Calculated properties

Crystal; Method; Remark; Result
InGaAs2 with an a-Al0.6Ti0.4O1.7 overlayer; r2SCAN with hybrid band edges; "a learned potential made the glass; this method failed its lab check"; "conduction-edge offset (insulator relative to the semiconductor) 2.024 eV; valence-edge offset (hole barrier) 3.308 eV"
ScSn2 on top of aluminum arsenide (001); r2SCAN with HSE06 band edges; this method failed its lab check; "barrier height Φ_Bn 0.44 eV; barrier height Φ_Bp 1.55 eV"